Calculated properties

With r²SCAN+D3(BJ), we obtain for AuHSe [P1̄] an average volume per atom of 19.6 Å³ per atom.

Calculations on Sn₃Se₂Te₄ [P6̄m2] with r²SCAN+rVV10 yield an average volume per atom of 30.1 Å³ per atom.

With r²SCAN, we obtain for HfTiCSi [Pm] (+3% biaxial strain in the (100) plane) an average volume per atom of 14.7 Å³ per atom.

With PET-MAD-S 1.6 (machine-learned potential), we obtain for NbRu₃ [I4/mmm] an average volume per atom of 14.6 Å³ per atom.

With PET-OMat-S (machine-learned potential), we obtain for Hf3SnSi [Cmmm] an average volume per atom of 20.2 Å³ per atom.

With GGA-PBEsol, we obtain for LaInAl₂O₆ [R32] an average volume per atom of 10.5 Å³ per atom.

With MACE-MPA-0 (machine-learned potential), we obtain for Mg₂TiO₄ [Imma] (at 4 gigapascals) an average volume per atom of 10.8 Å³ per atom.

With GGA-PBEsol, we obtain for Hg₃Zn₂Te₅ [Cm] an average volume per atom of 31.7 Å³ per atom.